First-principles data

Calculations on Th$_2$Cu (space group #140) with r2SCAN+SOC (remark: doubtful) yield a density of states within about 0.2 eV of the Fermi energy of 1.073 states/eV per atom. With DFT-PBEsol, we obtain for Li3Cd (space group Fm-3m) (on the lattice of Li3Pt) a density of states within about 0.2 eV of the Fermi energy of 0.380 states/eV per atom and an avg. Fermi velocity v$_F$ of 8.495 10⁵ m/s. With DFT (r2SCAN), we obtain for FeNiB$_2$ (space group #38) (shear strain of +2.25% between the [001] and [010] directions) a density of states within about 0.2 eV of the Fermi energy of 0.264 states/eV per atom, an avg. Fermi velocity v$_F$ of 4.655 10⁵ m/s, a DOS spin polarization near E$_F$ of 18.01 % and a largest local magnetic moment (spin contribution) of 1.525 Bohr magnetons. Calculations on FePd (iron palladium) (space group #221) with DFT-PBE (remark: not the ground state) yield a density of states within about 0.2 eV of the Fermi energy of 1.435 states/eV per atom, an avg. Fermi velocity v$_F$ of 2.785 10⁵ m/s, a DOS spin polarization near E$_F$ of -83.27 %, an elastic tensor component C$_{11}$ of 117.5 GPa, an elastic tensor component C$_{12}$ of 175.0 GPa and an elastic tensor component C$_{44}$ of 63.95 GPa. Calculations on TiWN$_2$ (space group #187) with DFT-PBE yield a density of states within about 0.2 eV of the Fermi energy of 0.220 states/eV per atom and an avg. Fermi velocity v$_F$ of 2.392 10⁵ m/s. With AM05+SOC, we obtain for CsCl-type ScRu (uniaxially strained by +1.5% along [110]) a density of states within about 0.2 eV of the Fermi energy of 0.930 states/eV per atom and an avg. Fermi velocity v$_F$ of 5.063 10⁵ m/s. Calculations on CrGe$_2$S$_3$ (space group #71) (uniaxially strained by +1.2% along [001]) with DFT (LDA) yield a density of states within about 0.2 eV of the Fermi energy of 0.261 states/eV per atom, a DOS spin polarization near E$_F$ of 99.55 % and a largest local magnetic moment (spin contribution) of 3.918 Bohr magnetons. Calculations on fluorite-type germanium dioxide with DFT (r2SCAN) yield a density of states within about 0.2 eV of the Fermi energy of 0.009 states/eV per atom.